Task: estimate the HSE result for Oᵢ⁰ in As₄AuLa₂Pd₃ (P4̄m2) (relative to the pure elements, supercell of 30 atoms) (remark: doubtful: it includes the strain energy of another functional's geometry).
Answer: defect formation energy -1.52 eV

Task: estimate the GGA-PBEsol result for V_C⁰ (next to 2 Mo and 4 Ta) in C₃Mo₄Ta₂ (C2/m) (relative to the pure elements, supercell of 27 atoms).
Answer: defect formation energy 2.13 eV

Q: What does SevenNet-l3i5+D3(BJ) (machine-learned potential) give for Se_S⁰ in a sheet of GaIn₃SSe₃ (relative to the pure elements, supercell of 32 atoms)?
A: The defect formation energy is 0.25 eV.

Q: What does BEEF-vdW give for a neutral Ni-on-Ru antisite in WRuNi2 (P4/mmm) (32-atom cell, from the pure elements) (remark: doubtful: it includes the strain energy of another functional's geometry)?
A: The defect formation energy is 0.26 eV.

Task: estimate the GGA-PBEsol result for V_In⁰ in CoHfInPt (R3m) (relative to the pure elements, supercell of 32 atoms).
Answer: defect formation energy 2.85 eV

Task: estimate the r²SCAN result for Hᵢ⁰ in CaPb₄S₅ (I4/m) (relative to the pure elements, supercell of 40 atoms) (remark: doubtful).
Answer: defect formation energy 1.56 eV

Task: estimate the rev-vdW-DF2 result for V_Pd⁰ in Ba₂Ga₆PdPt (R3̄m) (relative to the pure elements, supercell of 40 atoms) (remark: doubtful: it includes the strain energy of another functional's geometry).
Answer: defect formation energy 1.00 eV

Task: estimate the r²SCAN result for V_W⁰ (next to 4 Nb and 4 W) in NbW₃ (Fm3̄m) (supercell of 32 atoms, under tungsten-rich conditions).
Answer: defect formation energy 3.77 eV

Task: estimate the OFR2 result for Hᵢ⁰ in AgMg₂Sc₃ (P4/mmm) (relative to the pure elements, supercell of 24 atoms) (remark: doubtful: it includes the strain energy of another functional's geometry).
Answer: defect formation energy -0.39 eV

Task: estimate the r²SCAN result for a neutral Y-on-Ag antisite (site 1 of 3) in YAg9Bi2 (C2/m) (36-atom cell, from the pure elements).
Answer: defect formation energy -1.03 eV

Q: What does r²SCAN give for a neutral K vacancy in KRuO3 (R-3) (70-atom cell, from the pure elements) (remark: doubtful: the cells may differ in a second way, such as a distortion that only some of them made, so their differences needn't come from the stated change)?
A: The defect formation energy is 2.39 eV.

Q: What does r2SCAN+D3(BJ)+SOC give for a neutral V-on-Ti antisite in TiV2Sn (P42/mmc) (32-atom cell, from the pure elements)?
A: The defect formation energy is 0.05 eV.